- V(110) on SrF₂(111): r2SCAN+rVV10 equilibrium interface separation deq 2.23 Å
- Sn(100) on GaN(11−20) (wurtzite structure): r2SCAN+rVV10 equilibrium interface separation deq 2.34 Å
- Ag(111) on MgTiO₃(0001): r2SCAN+rVV10 equilibrium interface separation deq 2.43 Å
- Re(0001) on corundum-structured In₂O₃(0001): r2SCAN+rVV10 equilibrium interface separation deq 2.17 Å
- Fe(110) on GaPO₄(011̄2): r2SCAN+rVV10 equilibrium interface separation deq 1.20 Å
- Re(0001) on MgWO₄(1̄11): r2SCAN+rVV10 equilibrium interface separation deq 1.19 Å
- Pb(001) on NaTaO₃(120): r2SCAN+rVV10 equilibrium interface separation deq 2.53 Å
- In(101) on HfSiO₄(100): r2SCAN+rVV10 equilibrium interface separation deq 2.31 Å